Ba3Sc2Cu2O5Se2 in I4/mmm, no. 139 / SevenNet-0 (machine-learned potential) (remark: doubtful: the cell is unstable against strain in DFT) / elastic stiffness c44 32.73 GPa / Poisson's ratio from the Hill-averaged bulk and shear moduli 0.298 / polycrystalline longitudinal elastic wave velocity vl 4.528 km/s / transverse elastic wave velocity in the polycrystal 2.429 km/s / Debye temperature from elastic wave velocities 308.5 K
NbZrTa2Ge2 in I4mm / PET-MAD-S 1.6 (machine-learned potential) / elastic stiffness c44 62.72 GPa / Poisson's ratio from the Hill-averaged bulk and shear moduli 0.372
RaPbWO6 in P312, no. 149 / PET-MAD-S 1.6 (machine-learned potential) / elastic stiffness c44 33.57 GPa / Poisson's ratio from the Hill-averaged bulk and shear moduli 0.314 / polycrystalline longitudinal elastic wave velocity vl 3.929 km/s / transverse elastic wave velocity in the polycrystal 2.045 km/s / Debye temperature from elastic wave velocities 265.7 K
LiLuNiSn in F-43m, no. 216 / LDA / elastic stiffness c44 83.85 GPa / Poisson's ratio from the Hill-averaged bulk and shear moduli 0.219 / polycrystalline longitudinal elastic wave velocity vl 4.596 km/s / transverse elastic wave velocity in the polycrystal 2.756 km/s / Debye temperature from elastic wave velocities 363.5 K
Sr2TlInBr6 in R3, no. 146 / GGA-PBEsol / elastic stiffness c44 6.69 GPa / Poisson's ratio from the Hill-averaged bulk and shear moduli 0.385 / polycrystalline longitudinal elastic wave velocity vl 2.419 km/s / transverse elastic wave velocity in the polycrystal 1.047 km/s / Debye temperature from elastic wave velocities 105.2 K
Au / GGA-PBEsol / elastic stiffness c44 35.08 GPa / Poisson's ratio from the Hill-averaged bulk and shear moduli 0.435 / polycrystalline longitudinal elastic wave velocity vl 3.278 km/s / transverse elastic wave velocity in the polycrystal 1.110 km/s / Debye temperature from elastic wave velocities 146.2 K [experiment: C44 42 GPa (cubic, single crystal, 296.5 K), Poisson's ratio 0.42 (fcc), longitudinal speed of sound 3200 m/s (298 K, approximate typical value), transverse speed of sound 1200 m/s (293 K, hard-drawn), Debye temperature 164 K (calorimetric)]
GaAl3P2Sb2 in P-4m2, no. 115 / PET-OMat-S (machine-learned potential) / elastic stiffness c44 44.06 GPa / Poisson's ratio from the Hill-averaged bulk and shear moduli 0.266 / empirically predicted hardness HV 5.101 GPa / polycrystalline longitudinal elastic wave velocity vl 5.302 km/s / transverse elastic wave velocity in the polycrystal 2.992 km/s / Debye temperature from elastic wave velocities 338.5 K
Ta4Cu3 in P6/mmm, no. 191 / EAM (force field) / elastic stiffness c44 5.01 GPa / Poisson's ratio from the Hill-averaged bulk and shear moduli 0.402 / polycrystalline longitudinal elastic wave velocity vl 3.339 km/s / transverse elastic wave velocity in the polycrystal 1.350 km/s / Debye temperature from elastic wave velocities 183.1 K
Hf2Co in I4/mcm, no. 140 / PET-OMat-S (machine-learned potential) / elastic stiffness c44 26.13 GPa / Poisson's ratio from the Hill-averaged bulk and shear moduli 0.401
Al7N2P4As in R3m, no. 160 / PET-OMat-S (machine-learned potential) / elastic stiffness c44 40.07 GPa / Poisson's ratio from the Hill-averaged bulk and shear moduli 0.294 / empirically predicted hardness HV 6.449 GPa / polycrystalline longitudinal elastic wave velocity vl 7.325 km/s / transverse elastic wave velocity in the polycrystal 3.955 km/s / Debye temperature from elastic wave velocities 501.0 K
Ga4AlP3As2 in R3m, no. 160 / GFN1-xTB (tight binding) / elastic stiffness c44 30.91 GPa / Poisson's ratio from the Hill-averaged bulk and shear moduli 0.271 / empirically predicted hardness HV 5.293 GPa / polycrystalline longitudinal elastic wave velocity vl 5.266 km/s / transverse elastic wave velocity in the polycrystal 2.954 km/s / Debye temperature from elastic wave velocities 345.8 K
PtCuAl2 in Fm-3m, no. 225 / r²SCAN / elastic stiffness c44 104.0 GPa / Poisson's ratio from the Hill-averaged bulk and shear moduli 0.380